Simulation summary

MoFe2B4 [#71], W at the Mo position, 1/5 substitution by MACE-MPA-0 (machine-learned potential) => energy of substitution 0.4 eV
Na3CaYSe4 [#215], Pb at the Y position, 1/4 substitution by PBEsol => energy of substitution 4.2 eV
GaAl3O6 [P1], Si substituting for Al (site 2 of 3), 1 in 9 by r2SCAN => energy of substitution 4.3 eV
CdTe [P3m1], Bi substituting for Te, 1 in 18 by PBE+D3(BJ) (remark: doubtful: it includes the strain energy of another functional's geometry) => energy of substitution 2.1 eV
lithium orthotitanate [#63], Sc at the Ti position, 1/4 substitution by AM05 (remark: doubtful: it includes the strain energy of another functional's geometry) => energy of substitution 2.9 eV
alpha′-Ag3In [#221], Sn at the In position, 1/8 substitution by PBE => energy of substitution 0.2 eV
beta-anhydrous magnesium chloride, Se at the Cl position, +1% (0001) epitaxial strain, dopant fraction 1/36 by r2SCAN+D3(BJ) (remark: doubtful: it includes the strain energy of another functional's geometry) => energy of substitution 3.4 eV
RuCo4Si10 [#12], Fe at the Co position (site 1 of 2), 1/8 substitution by PBE => energy of substitution 0.6 eV